1. MgAgAuZn2 (Cmcm): DFT (r2SCAN) DOS at the Fermi level (SOC included) 0.29 per eV per atom
2. Sc2IrZn (Fm-3m): DFT (r2SCAN) DOS at the Fermi level (SOC included) 0.52 per eV per atom, cohesive energy with SOC 4.75 eV per atom
3. TaCoNiRu (Pmmm): DFT (r2SCAN) DOS at the Fermi level (SOC included) 0.53 per eV per atom, cohesive energy with SOC 5.96 eV per atom
4. intermetallic Ni2Pd5Au2 (P-1): DFT (r2SCAN) DOS at the Fermi level (SOC included) 0.67 per eV per atom